Simulation summary

hybrid DFT (HSE06) gives Ra2LaI2Br5 in P21/m a theoretical minimum direct energy gap of 4.57 eV.

AMSET (r2SCAN's bands fitted to HSE06's, with spin-orbit coupling) predicts that ZnBe2S3 in Pmn21 (temperature: 300, bands: hse06, carriers: holes, doping: 19) has an AMSET-predicted Seebeck coefficient α at n_h = 10¹⁹ cm⁻³ and T = 300 K of 301 μV/K.

DFT (r2SCAN) predicts that Cd2Ti3O8 in C2/m has an optical permittivity ε_opt of 5.06, a lowest zone-center optical phonon frequency of 72 cm-1, a max. Gamma-point phonon frequency (incl. LO/TO splitting) of 733 cm-1 and a mean polar phonon frequency of 190 cm-1.

r2SCAN+rVV10 gives La2SnS4 in I-42d a theoretical electronic band gap of 1.86 eV.

r2SCAN with spin-orbit coupling gives rhombohedral Bi2Te3 in R-3m a signed inversion gap at the r2SCAN level (positive if normal, negative if inverted) of -0.44 eV.

r2SCAN+rVV10, averaged at 300 K predicts that RbAgTe in P4/nmm has a ⟨m_h*⟩ of 0.71 m_0.

optB86b-vdW predicts that InGaS3 in P-3m1 has a density ρ of 4.13 g/cm^3.

DFT (r2SCAN) gives Li2Mg2In in R-3m a width of the hyperbolic energy window of 0.00 eV, a chroma of 7, a CIELAB L* of 86, a CIE a* of -4, a CIELAB yellow-blue coordinate b* of -6 and a lowest of the three principal plasma energies of 4.79 eV.